DFT results

compound & space group & system & method & remark & result \\
\hline
minrecordite CaZn(CO$_3$)$_2$ & - & vacant oxygen site (Va$_{O}$) & HSE06 & further charges may be stable & ε(2+/0) − E$_v$ 2.43 eV; E$_c$ − ε(2+/0) 3.75 eV; acceptor ionization energy (0/−) 5.23 eV; E$_c$ − ε(0/−) 0.95 eV \\
CuIrSiS4 & Imma & (101) surface, ending in Si over Cu & r²SCAN & - & electron work function 5.13 eV \\
BaC$_2$ & C2/c & (31-1) face, BaC$_2$-terminated, with BaC$_2$ beneath & r²SCAN & - & filled surface-state level above E$_v$ 0.47 eV; isotropic surface stress f (tensile positive) 0.1 N/m \\
PtOF$_2$ & Pca2$_1$ & carbon substitutional on oxygen (C$_{O}$), in equilibrium with the phases into which the crystal would decompose & r2SCAN+rVV10 with HSE06 band edges & further charges may be stable & E$_f$(q = 0, E$_F$ = E$_{VBM}$) 4.39 eV \\
YSc2N3 & P-3m1 & Mg on Y's site & HSE06 & - & acceptor ionization energy (0/−) 0.00 eV; E$_c$ − ε(0/−) 0.91 eV \\
YCo$_2$RhSi$_2$ & Imma & (110) face, terminated by half a layer of Rh, with Si beneath & r²SCAN & - & isotropic surface stress f (tensile positive) 2.0 N/m \\
Mg$_3$Au & P6$_3$/mmc & (10-10) face, terminated by half a layer of Mg, with Mg$_2$Au beneath & r²SCAN & - & isotropic surface stress f (tensile positive) 1.6 N/m \\
monoclinic Ga$_2$O$_3$ & - & iron-zinc pair (Fe$_{Ga}$–Zn$_{Ga}$) & HSE06 & - & pair binding energy for Fermi level at the host's own trapped hole's level (energy released on pairing) 0.01 eV; pair binding energy for E$_F$ = E$_v$ + E$_g$/2 (energy released on pairing) 0.03 eV; pair binding energy for n-type limit, E$_F$ = E$_c$ (energy released on pairing) -0.36 eV; pair binding energy for neutral defects (energy released on pairing) 0.35 eV \\
Al$_2$TeSe$_2$ & I4$_1$md & vacant tellurium site (Va$_{Te}$), in the growth that favours it most & r2SCAN+rVV10 with HSE06 band edges & further charges may be stable & E$_f$(q = +2, E$_F$ = E$_{VBM}$) 1.02 eV; E$_f$(q = +1, E$_F$ = E$_{VBM}$) 1.71 eV; E$_f$(q = 0, E$_F$ = E$_{VBM}$) 1.92 eV; E$_f$(q = -1, E$_F$ = E$_{VBM}$) 4.33 eV; E$_f$(q = -2, E$_F$ = E$_{VBM}$) 7.28 eV \\
Ni$_4$Al$_3$Ge & R3 & (10-11) face, NiAl-terminated, with NiAl and NiAl beneath & r²SCAN & - & electron work function 4.36 eV \\
ordered Ga$_{0.5}$Al$_{0.5}$N & Pmc2$_1$ & antisite nitrogen on the aluminum sublattice (N$_{Al}$), in the growth that favours it most & r2SCAN with HSE06 band edges & - & formation energy ΔE$_f$ with the Fermi level at the center of the bandgap 9.01 eV \\
ZnTe & - & neutral vacant zinc site (Va$_{Zn}$), Zn-rich & r2SCAN+rVV10 & - & formation energy before relaxation 2.78 eV; variation of the total magnetic moment 0.0 Bohr magnetons \\